Crystal  Functional  Remark  Result
GaAs0.6875P0.3125/Hg0.1875Zn0.375Mg0.4375S on Ge(110)  HSE06+SOC  -  VBO (GaAs₀.₆₈₇₅P₀.₃₁₂₅ − Hg₀.₁₈₇₅Zn₀.₃₇₅Mg₀.₄₃₇₅S) 1.56 eV; computed energy gap of GaAs₀.₆₈₇₅P₀.₃₁₂₅ 1.51 eV; computed energy gap of Hg₀.₁₈₇₅Zn₀.₃₇₅Mg₀.₄₃₇₅S 2.83 eV
β-(Al₀.₁₂₅Ga₀.₈₇₅)₂O₃/β-Ga₂O₃ heterojunction, (2̄01) orientation, at the in-plane lattice constant of β-AlGaO₃  a dielectric-dependent hybrid+SOC  this method failed a lab check: barrier for holes  VBO (β-(Al0.125Ga0.875)2O3 − β-Ga2O3) -0.0377 eV